MgTiRhTl (F-43m, No. 216); PET-OMAD-S+D3(BJ) (machine-learned potential); formation energy: -0.2 eV per atom
Ti2MoB2 (P4/mbm); r2SCAN+SOC; formation energy: -0.7 eV per atom
cubic double perovskite Sr2AlTaO6; DFT-PBEsol; formation energy: -3.2 eV per atom
ordered Sc0.5Ga0.5N (P4/nmm, No. 129); DFT-HSE06; formation energy: -1.1 eV per atom
BaZnSn (P63/mmc, No. 194); r2SCAN-L (remark: doubtful: it includes the strain energy of another functional's geometry); formation energy: -0.6 eV per atom
Ti3CN2 (Cm); SOGGA11; formation energy: -1.0 eV per atom
HfRhNiSn (F-43m, No. 216); DFT-HSE06; formation energy: -0.7 eV per atom
YAgSn2S4 (P2/m); DFT (LDA); formation energy: -0.9 eV per atom
MgCd5Te6 (Pm); MACE-MPA-0 (machine-learned potential); formation energy: -0.6 eV per atom
Ag5Sn (R32, No. 155); DFT-r2SCAN; formation energy: 0.0 eV per atom
anti-CdCl2-type Y2C; AM05 (remark: doubtful: it includes the strain energy of another functional's geometry); formation energy: -0.3 eV per atom
V6CN2 (P-31m); DFT (LDA); formation energy: -1.0 eV per atom
LaYO4 (Cm, No. 8); DFT-r2SCAN; formation energy: -3.2 eV per atom
TiNb6In (Pm-3); SevenNet-0 (machine-learned potential); formation energy: 0.0 eV per atom
Ti5Au (Cmmm, No. 65); DFT-PBEsol; formation energy: -0.2 eV per atom
Ta6CN5 (P-31m, No. 162); DFT-PBEsol; formation energy: -1.2 eV per atom